First-principles data

We ran RPBE//r²SCAN+rVV10 on the reaction Si-H* + Hf(NEtMe)4 → Si-Hf(NEtMe)3* + HNEtMe (ligand exchange on a hydrogen-ended surface) on H-passivated Si(111), one H per top Si (surface cell area 1.15 nm²) (remark: not checked against measurements) and found that its binding energy before reaction (negative if bound) is 0.60 eV, its E$_{rxn}$ (separated products vs. separated reactants) is 0.92 eV, its reaction energy for the lowest-energy site found, between separated reactants and separated products is 0.59 eV, its product-complex energy relative to the separated reactants (products adsorbed, not yet desorbed) is 1.71 eV and its desorption energy of the gas-phase product is -0.79 eV.
When the reaction O-Si(SiCl3)Cl2* + H2O → O-Si(SiCl3)Cl(OH)* + HCl (co-reactant's ligand exchange; following O-H* + Si2Cl6 → O-Si(SiCl3)Cl2* + HCl; the grafted Si is bonded to one O of the surface; SiCl3 = trichlorosilyl) on SiO$_{2}$(101) surface (α-cristobalite) bearing 4.9 OH/nm² as single silanols (surface cell area 1.63 nm²) is calculated with ωB97M-V//r²SCAN+rVV10 (remark: not checked against measurements), the binding energy before reaction (negative if bound) is -0.61 eV, the E$_{rxn}$ (separated products vs. separated reactants) is -0.25 eV, the product-complex energy relative to the separated reactants (products adsorbed, not yet desorbed) is -0.62 eV and the desorption energy of the gas-phase product is 0.38 eV.